Calculated properties

We ran r2SCAN molecular dynamics on the recoil ejection of Hf from the surface of initially bare monoclinic HfO2(-111), then modified (O replaced by S: 0.8 per nm²) (kick along the outward normal to the Hf atom, which has 5 Hf-O and 1 Hf-S bonds to the surface and lies 1.13 Å below the highest atom, 1.31 nm² cell at 0 K, one trajectory after a recoil of 17.93 eV, the departing fragment being the kicked atoms with any ligands that hung on them, less any that have broken away) and found that its force opposing the fragment's departure at 13.46 fs is 5.42 eV/Å, its force opposing the fragment's departure at 24.7 fs is 5.07 eV/Å, its force opposing the fragment's departure at 39.48 fs is 4.76 eV/Å, its force opposing the fragment's departure at 53.08 fs is 4.27 eV/Å, its force opposing the fragment's departure at 70.91 fs is 7.35 eV/Å and its force opposing the fragment's departure at 94.83 fs is 3.71 eV/Å.